DFT results

Calculations on Be2Mg2Se3Te (R3m, rhombohedral) with rSCAN yield a hole conductivity effective mass (directional harmonic mean) of 0.425 m_0.